Computed values

1. NiSi (space group Pnma), Ru migration by the vacancy mechanism, on Ni's site, paired with a vacancy of Ni, axes b < a < c: PBEsol on r2SCAN geometries (remark: the same calculation in r2SCAN missed its lab check) Q at fixed vacancy concentration 2.66 eV
2. ZrN (space group Fm-3m), Co migration by the vacancy mechanism, on N's site, paired with a vacancy of N: r2SCAN (remark: this method missed its lab check) Q at fixed vacancy concentration 2.96 eV
3. WC (space group P-6m2), Mg migration by the vacancy mechanism, on W's site, paired with a vacancy of W: r2SCAN (remark: this method missed its lab check; may not be converged with the cell's size) Q at fixed vacancy concentration 2.79 eV
4. TaN (space group P-6m2, #187), Ti diffusing by the vacancy mechanism, occupying the Ta lattice site, associated with a missing Ta atom: r2SCAN (remark: this method missed its lab check; a lower path may be missing) Q at fixed vacancy concentration 3.54 eV